DFT results

Q: What does DFT (LDA) give for a superlattice of alternating rutile TiO2 and ZrO2 layers in the (101) orientation (2 + 2 cation layers per period, relaxed at zero stress, P21/c, referred to the ideal rutile unit cell axes) (remark: not checked against measurements)?
A: The lattice constant a is 4.666 Å, the lattice constant b is 4.692 Å, the lattice constant c is 3.079 Å, the volume per formula unit is 33.70 Å³ and the largest deviation of a cell angle from 90° is 0.2 degrees.

Task: estimate the DFT (r2SCAN) result for an O atom (bonded to 1 In, 2 Ga and 1 Zn; 3.80 Å from the defect) at an O vacancy (charge +2; the missing O was bonded to 1 In and 1 Ga; nearest metals In at 2.3 Å, Zn at 2.9 Å, Ga at 3.1 Å, In at 3.2 Å and In at 3.3 Å) in InGaZnO4 (amorphous, quench rate = 3 K/ps) (remark: such values missed their lab check; a learned potential made the glass; includes a lasting rearrangement of the glass).
Answer: quadrupole coupling C_Q of ¹⁷O -1.86 MHz and field-gradient asymmetry η 0.46

Q: What does PBEsol ΔSCF on HSE06 geometries give for a Ge atom (bonded to 2 Si at 2.39 to 2.69 Å and 2 Ge at 2.45 to 2.52 Å; 2.1 Å from the defect's centre; 6.6 Å into the Si0.5Ge0.5 from the interface) at a Ge vacancy (charge -2; 7.8 Å into the Si0.5Ge0.5 from the interface) in a stack of Si0.5Ge0.5 biaxially strained to match the underlying Si(001) substrate (remark: atoms' shifts narrowly missed their lab check; one small model of the interface)?
A: The core-level Ge 2p binding-energy shift (relative to the mean line inside the Si0.5Ge0.5 without the defect) is -0.78 eV, the initial-state part of the Ge 2p shift (relative to the mean line inside the Si0.5Ge0.5 without the defect) is -0.67 eV and the final-state (screening) part of the Ge 2p shift (relative to the mean line inside the Si0.5Ge0.5 without the defect) is -0.11 eV.

Task: estimate the rev-vdW-DF2 result for the band of the C-H stretch of CH bonded to two C (4 modes per cell) at the reacting site after the step RuCp2 → Ru(C5H5)* + C5H5* on bare (111)-oriented Al (cell covering 1.1 square nanometres) (remark: the product may have lower forms).
Answer: mean length of the stretching bonds 1.091 Å

Task: estimate the r2SCAN+rVV10 result for NH2 on the α-Al2O3(0001) facet, hydroxylated with 5.1 terminal and 5.1 bridging OH per nm² (coverage 0.73 per nm², reacted: NH3 (with H from the surface, unbound)) (remark: not checked against measurements; other products may be lower).
Answer: reactive adsorption energy from the gas (negative if exothermic) -1.56 eV

Task: estimate the HSE06-D3(BJ) on r2SCAN+rVV10 geometries result for a GaSe homobilayer, both layers in the same orientation, stacked AbbA AbbA (with -4% biaxial strain applied, stacking notation starts at the bottom, capitals mark anions) (remark: not checked against measurements; sensitive to the layer spacing, which this method didn't relax).
Answer: energy relative to AbbA BccB stacking 92.82 meV per unit cell

Q: What does r2SCAN+rVV10 give for a shorted thin-film capacitor of wurtzite-structured Al0.67Sc0.33N(0001) with Ti-terminated TiN(111) as top and bottom electrodes (8 cation planes thick, ordered alloy with zigzag chains of the rarer cation, rock-salt TiN strained to fit the film, single domain, with Ga in place of all the outermost cations at its top interface, polarized toward the top interface, planes counted from the interface that the polarization points away from) (remark: not checked against measurements; the electrode is strained by up to 5.6%; an interface reacted)?
A: The out-of-plane polar cation-anion offset in cation plane 7 is 0.50 Å and the out-of-plane polar cation-anion offset in cation plane 8 is -1.16 Å.

Task: estimate the PBE0-D3(BJ) on r2SCAN+rVV10 geometries result for the reaction Si-O + H2 → Si-H + H-O of one molecule with one Si-O bond in densified amorphous SiO2 (at one 1.61 Å bond picked as typical, with the attacked Si bonded to 4 O, and the leaving O to 2 Si at an angle of 142° to the bond) (remark: not checked against measurements; the glass is a bond-switching model).
Answer: energy of the molecule beside the bond before it reacts (relative to the free gas and the empty glass) 0.03 eV

Task: estimate the r2SCAN+rVV10 result for an unsupported 6-cation-layer (111) slab cleaved from ferroelectric o-HfO2 (Pca21) (polar axis c, with 1 × (OH⁻ added on the positive face and H⁺ added on the negative face), doped with 2 N for O and 1 O vacancy per 45 Å² cell, dopants in the outermost cation layer at the polarization's negative face) (remark: not checked against measurements; includes a lasting rearrangement of the host).
Answer: solution energy (taking up NH3 and giving off H2O) 2.493 eV per N

Q: What does rev-vdW-DF2 give for an ordered monolayer of the thiol C6H6S (R-SH → RS* + ½ H2, R = phenyl) on bare Rh(111) (3.22 molecules per nm², 1 per cell)?
A: The mean number of bonds to the surface is 6 per molecule, the mean bond length from the molecule's C to the surface's Rh is 2.39 Å and the mean bond length from the molecule's S to the surface's Rh is 2.49 Å.

Q: What does transition-state theory on r2SCAN+rVV10 with PBEsol's prefactor give for a single Mn adatom at an A step (with a square microfacet) of Pt(111) (remark: this method missed its lab check on barriers; the slab's magnetism may be an artefact; the prefactor is assumed, and may be tenfold off)?
A: The rate per path of descending the step by exchange (25 °C) is 17000 s⁻¹, the rate per path of descending the step by exchange (100 °C) is 740000 s⁻¹, the rate per path of descending the step by exchange (250 °C) is 5.5e+07 s⁻¹ and the rate per path of descending the step by exchange (400 °C) is 6e+08 s⁻¹.

Q: What does RPBE//rev-vdW-DF2 give for cyclo[CH(SiI2)CHCHCHCH] adsorbed on Si/Ti-terminated C54-TiSi2(131) (axes a < b < c) (remark: the same calculation in rev-vdW-DF2 missed its lab check; some starts fell apart, so it may be short-lived)?
A: The formation energy (against HI(g), SiH4(g), CH4(g) and H2(g)) is 4.29 eV.